Calculated properties

DFT (r2SCAN) run on amorphous Ga-Zn-O with Ga:Zn = 1:2, O atom (neighbours Ga at 1.78 Å (which has 3 O), Zn at 1.94 Å (4 O), Zn at 2.05 Å (4 O); 2.56 Å from the defect) at an O vacancy (charge +2; the missing O was bonded to 1 Ga and 2 Zn; nearest metals Zn at 2.1 Å, Zn at 2.1 Å, Ga at 2.5 Å, Zn at 2.9 Å and Zn at 3.3 Å) (remark: such values missed their lab check; a learned potential made the glass; includes a lasting rearrangement of the glass) finished: ¹⁷O QCC (C_Q) = 3.73 MHz, quadrupole asymmetry parameter η = 0.50
LAK on r²SCAN geometries run on amorphous In-Zn-O with In:Zn = 5:1, O atom (bonded to 3 In and 1 Zn at 1.97 to 2.28 Å), defect-free, quenched sample 5 (remark: such values missed their lab check; a learned potential made the glass) finished: ¹⁷O QCC (C_Q) = 2.22 MHz
DFT (r2SCAN) run on amorphous In2O3, O atom (bonded to 3 In; 3.55 Å from the defect) at interstitial H (charge +1; as a hydroxyl; nearest metals In at 2.6 Å, In at 2.7 Å, In at 3.1 Å, In at 3.3 Å and In at 3.4 Å) (remark: such values missed their lab check; a learned potential made the glass; includes a lasting rearrangement of the glass) finished: ¹⁷O QCC (C_Q) = 6.08 MHz, quadrupole asymmetry parameter η = 0.29
HSE06 on r²SCAN geometries run on amorphous In-Ga-O with In:Ga = 2:1, O atom (bonded to 2 In and 1 Ga; 3.97 Å from the defect) at an O vacancy holding one H (charge +1; as H on metal; the missing O was bonded to 4 In; nearest metals In at 2.1 Å, In at 2.1 Å, In at 2.4 Å, In at 2.5 Å and Ga at 3.4 Å) (remark: such values missed their lab check; a learned potential made the glass) finished: ¹⁷O QCC (C_Q) = 5.26 MHz
LAK on r²SCAN geometries run on amorphous In-Ga oxide (In:Ga = 3:1), O atom (bonded to 3 In and 1 Ga at 1.89 to 2.28 Å), defect-free, quenched sample 6 (remark: such values missed their lab check; a learned potential made the glass) finished: ¹⁷O QCC (C_Q) = 1.52 MHz
LAK on r²SCAN geometries run on amorphous In-Ga-Zn oxide (In:Ga:Zn = 1:3:6), O atom (bonded to 1 Ga and 2 Zn at 1.79 to 1.94 Å), defect-free, quenched sample 6 (remark: such values missed their lab check; a learned potential made the glass) finished: ¹⁷O QCC (C_Q) = -3.92 MHz
LAK on r²SCAN geometries run on amorphous Ga-Zn oxide (Ga:Zn = 1:5), O atom (bonded to 1 Ga and 3 Zn; 2.64 Å from the defect) at an O vacancy with one H 2.3 Å away (charge -1; as H on metal; the missing O was bonded to 2 Ga and 1 Zn; the metals nearest to the vacant site are Ga at 1.6 Å, Ga at 1.8 Å, Zn at 2.5 Å, Zn at 2.9 Å and Zn at 3.3 Å) (remark: such values missed their lab check; a learned potential made the glass; metals trap two of the electrons, and in HSE06 such forms are almost never as stable as charge +1) finished: ¹⁷O QCC (C_Q) = -0.71 MHz
DFT (r2SCAN) run on amorphous InGaZnO_x (In/Ga/Zn molar ratio 10/1/1), O atom (bonded to 2 In, 1 Ga and 1 Zn; 3.20 Å from the defect) at an O vacancy (charge +2; the missing O was bonded to 4 In; nearest metals In at 2.1 Å, In at 2.4 Å, In at 2.4 Å, In at 2.7 Å and In at 3.6 Å) (remark: such values missed their lab check; a learned potential made the glass) finished: ¹⁷O QCC (C_Q) = -2.06 MHz, quadrupole asymmetry parameter η = 0.81
HSE06 on r²SCAN geometries run on amorphous InGaZnO_x (In/Ga/Zn molar ratio 1/2/1), O atom (bonded to 1 In and 2 Ga; 3.10 Å from the defect) at an O vacancy with one H 3.3 Å away (charge -1; as H on metal; the missing O was bonded to 2 Ga and 1 Zn; the metals nearest to the vacant site are In at 1.5 Å, Ga at 1.8 Å, Zn at 2.1 Å, In at 3.2 Å and Ga at 3.3 Å) (remark: such values missed their lab check; a learned potential made the glass; metals trap two of the electrons, and in HSE06 such forms are almost never as stable as charge +1) finished: ¹⁷O QCC (C_Q) = 4.66 MHz
LAK on r²SCAN geometries run on amorphous Ga-Zn oxide (Ga:Zn = 5:1), O atom (bonded to 3 Ga at 1.84 to 2.05 Å), defect-free, quenched sample 8 (remark: such values missed their lab check; a learned potential made the glass) finished: ¹⁷O QCC (C_Q) = 4.76 MHz
r²SCAN with semicore states run on amorphous Ga2O3 (a-Ga2O3), O atom (bonded to 3 Ga at 1.84 to 1.98 Å), defect-free, quenched sample 6 (remark: such values missed their lab check; a learned potential made the glass) finished: ¹⁷O QCC (C_Q) = 6.47 MHz
LAK on r²SCAN geometries run on reduced-density amorphous InGaZnO4 (ρ = 5.53 g cm⁻³), O atom (bonded to 1 In and 2 Ga; 2.53 Å from the defect) at an O vacancy (charge 0; the missing O was bonded to 2 In and 2 Ga; nearest metals Ga at 1.8 Å, In at 1.9 Å, Ga at 2.4 Å, In at 2.6 Å and Ga at 3.4 Å) (remark: such values missed their lab check; a learned potential made the glass) finished: ¹⁷O QCC (C_Q) = 4.12 MHz